DFT results

MoCl4 adsorbed on the Mo(110) surface precovered with 14.3 × 10^14 Zn atoms/cm², periodic surface cell of 1.12 square nanometres by rev-vdW-DF2 → shortest bond from adsorbate Mo to surface Zn 2.54 Å, shortest bond from adsorbate Cl to surface Zn 2.44 Å, Mo-Cl bond length within the adsorbate 2.44 Å